1. GeSi₃O₈ [Cmmm], neutral Ge_Si center (site 1 of 2), 24-site supercell, all Δμ = 0 relative to the elemental phases: SevenNet-l3i5 (machine-learned potential) formation enthalpy 3.26 eV
2. Sn₂GeSiO₈ [I4̄], neutral Si_Sn center (4-fold site), 24-site supercell, all Δμ = 0 relative to the elemental phases: SCAN (remark: doubtful: it includes the strain energy of another functional's geometry) formation enthalpy -0.78 eV
3. SnSi₉ [Cm], neutral Sn_Si center (site 1 of 9), supercell size: 30 atoms, chemical potential limit: Si-rich: PBEsol formation enthalpy -0.28 eV
4. PtNi3Si4 [Amm2], neutral O interstitial, 32-atom cell, from the pure elements: r2SCAN (remark: doubtful: it includes the strain energy of another functional's geometry) formation enthalpy -0.56 eV
5. TiNbCo4 [F-43m], neutral Ti-on-Nb antisite, 24-atom cell, from the pure elements: LDA formation enthalpy -0.45 eV
6. KNaBr₂F₈ [I422], neutral Liᵢ center, 24-site supercell, all Δμ = 0 relative to the elemental phases: PBE formation enthalpy -2.51 eV
7. ScBiO2S [P-6m2], neutral Sc-on-Bi antisite, 30-atom cell, from the pure elements: MACE-MPA-0 (machine-learned potential) formation enthalpy -5.23 eV
8. Si₃CGe₂ [I4̄m2], neutral V_Ge center, 30-site supercell, all Δμ = 0 relative to the elemental phases: LDA formation enthalpy 0.23 eV
9. InAl₃O₆ [R3], neutral Oᵢ center, 40-site supercell, all Δμ = 0 relative to the elemental phases: PBE formation enthalpy 2.69 eV
10. TiNb3C2N2 [P-6m2], neutral C vacancy, 32-atom cell, from the pure elements: r2SCAN formation enthalpy 1.14 eV
11. hafnium titanate (HfTiO₄) [P2₁], neutral V_O center (site 3 of 4), 24-site supercell, all Δμ = 0 relative to the elemental phases: MACE-MPA-0 (machine-learned potential) formation enthalpy 4.93 eV
12. NaKCl2 [P4/mmm], neutral K interstitial, 32-atom cell, from the pure elements: PBE+D4 formation enthalpy 1.75 eV
13. rock-salt scandium nitride [Fm3̄m], neutral Fᵢ center, supercell size: 32 atoms, chemical potential limit: N-rich: LDA (remark: doubtful: it includes the strain energy of another functional's geometry) formation enthalpy -0.01 eV
14. boron subphosphide (B₆P) [R3̄m], neutral V_B center (next to 6 B), supercell size: 28 atoms, chemical potential limit: P-rich: MS2 (remark: doubtful: it includes the strain energy of another functional's geometry) formation enthalpy 4.87 eV
15. β-H₂NiO₂, neutral V_O center, 45-site supercell, all Δμ = 0 relative to the elemental phases: r2SCAN+rVV10 formation enthalpy 3.66 eV
16. Ga₃AsSb₂ [P3m1], neutral V_Ga center (next to 4 Sb), 24-site supercell, all Δμ = 0 relative to the elemental phases: LDA (remark: doubtful: it includes the strain energy of another functional's geometry) formation enthalpy 2.27 eV
17. Hf4CN3 [I4/mmm], neutral C interstitial, 32-atom cell, from the pure elements: PET-OMat-S (machine-learned potential) formation enthalpy 4.45 eV
18. fcc copper, neutral Cᵢ center, 27-site supercell, all Δμ = 0 relative to the elemental phases: PET-OMat-S (machine-learned potential) formation enthalpy 2.51 eV
19. D022 vanadium trialuminide [I4/mmm], neutral Nᵢ center, supercell size: 36 atoms, chemical potential limit: V-rich: LDA (remark: doubtful: it includes the strain energy of another functional's geometry) formation enthalpy -1.06 eV
20. gallium selenide (GaSe), neutral Ga_Se center in a sheet, supercell size: 36 atoms, chemical potential limit: Se-rich: PET-OMat-S (machine-learned potential) formation enthalpy 4.05 eV
21. TiSi [Cmmm], neutral H interstitial, 32-atom cell, Ti-rich: r2SCAN (remark: doubtful: it includes the strain energy of another functional's geometry) formation enthalpy 0.85 eV
22. TaWSSe₃ [P3m1], neutral W_Se center (site 1 of 3), 24-site supercell, all Δμ = 0 relative to the elemental phases: optB88-vdW (remark: doubtful: it includes the strain energy of another functional's geometry) formation enthalpy 4.87 eV
23. AuCuSb [Pmm2], neutral Au_Cu center (12-fold site), 24-site supercell, all Δμ = 0 relative to the elemental phases: r2SCAN (remark: doubtful: it includes the strain energy of another functional's geometry) formation enthalpy 0.09 eV
24. MoSSe [P-6m2], neutral S vacancy, 24-atom cell, from the pure elements: optB88-vdW (remark: doubtful: it includes the strain energy of another functional's geometry) formation enthalpy 3.48 eV
25. chalcopyrite zinc germanium arsenide [I4̄2d], neutral V_Zn center, 32-site supercell, all Δμ = 0 relative to the elemental phases: SevenNet-0+D3(BJ) (machine-learned potential) formation enthalpy 1.15 eV
26. Zr₃Si₃N₈ [R3], neutral V_N center (next to 3 Si), 28-site supercell, all Δμ = 0 relative to the elemental phases: r2SCAN formation enthalpy 5.10 eV
27. HgSiCSe, neutral Si vacancy in a sheet, under +1.5% of biaxial strain in its plane, 36-atom cell, from the pure elements: revPBE+D3(BJ) (remark: doubtful: it includes the strain energy of another functional's geometry) formation enthalpy 0.38 eV
28. Pb₃ZrTi₂O₉ [P4mm], neutral V_Pb center (site 3 of 3), 30-site supercell, all Δμ = 0 relative to the elemental phases: vdW-DF-cx (remark: doubtful: it includes the strain energy of another functional's geometry) formation enthalpy 5.60 eV
29. Nb₂CAs MAX phase [P6₃/mmc], neutral Hᵢ center, 32-site supercell, all Δμ = 0 relative to the elemental phases: r2SCAN formation enthalpy 1.44 eV
30. MgZnSe₂ [P3m1], neutral V_Mg center (site 2 of 3), 36-site supercell, all Δμ = 0 relative to the elemental phases: PET-OMat-S (machine-learned potential) formation enthalpy 4.40 eV
31. MnFeCoSi [F4̄3m], neutral Mn_Co center, 32-site supercell, all Δμ = 0 relative to the elemental phases: PET-OMat-S (machine-learned potential) formation enthalpy 0.18 eV
32. LaAu₂ [Imma], neutral Hᵢ center, supercell size: 24 atoms, chemical potential limit: La-rich: revPBE (remark: doubtful: it includes the strain energy of another functional's geometry) formation enthalpy 0.22 eV